Q: What does MACE-MPA-0 (machine-learned potential) give for CoHgC4N4Se3S in P1?
A: The bulk modulus B_0 is 9 GPa.

Q: What does PET-MAD-S 1.6 (machine-learned potential) give for TaNbRu in I4mm, no. 107?
A: The bulk modulus B_0 is 189 GPa.

Task: estimate the PET-MAD-S 1.6 (machine-learned potential) result for TiSnSe2Te2 in C2/m (remark: doubtful: it relaxed to a cell whose proportions differ from the given one's by over 8%).
Answer: bulk modulus B_0 20 GPa

Task: estimate the MACE-MPA-0+D3(BJ) (machine-learned potential) result for CsCuSe in Cmcm.
Answer: bulk modulus B_0 18 GPa

Task: estimate the PET-OMAD-S (machine-learned potential) result for CaMg3 in Fm-3m, no. 225.
Answer: bulk modulus B_0 30 GPa

Q: What does GFN1-xTB (tight binding) give for In2GaAl2P5 in I-4m2, no. 119?
A: The bulk modulus B_0 is 71 GPa.

Q: What does r2SCAN meta-GGA give for CaBe2P2 in P-3m1, no. 164?
A: The bulk modulus B_0 is 86 GPa.

Q: What does DFT (PBEsol) give for Na2GeN2 in I4/mmm, no. 139?
A: The bulk modulus B_0 is 40 GPa.

Q: What does HSE06 hybrid DFT give for YTaN2 in P63/mmc?
A: The bulk modulus B_0 is 268 GPa.

Task: estimate the DFT (PBEsol) result for TiPtAuCu in I-4m2, no. 119.
Answer: bulk modulus B_0 204 GPa

Q: What does PET-OMat-S (machine-learned potential) give for Ni4MnCu3 in Fmm2, no. 42?
A: The bulk modulus B_0 is 135 GPa.

Q: What does r2SCAN meta-GGA give for Na2HgSnS4 in I-4, no. 82?
A: The bulk modulus B_0 is 31 GPa.

Q: What does DFT-LDA give for MgGa2Se4 in P-42m, no. 111?
A: The bulk modulus B_0 is 45 GPa.

Task: estimate the rVV10 result for HgGaBr4 in P-1, no. 2.
Answer: bulk modulus B_0 15 GPa

Q: What does DFT-LDA give for InAlO3 in P21/m, no. 11?
A: The bulk modulus B_0 is 151 GPa.

Task: estimate the DFT (PBEsol) result for In2SSe2 in Cm.
Answer: bulk modulus B_0 25 GPa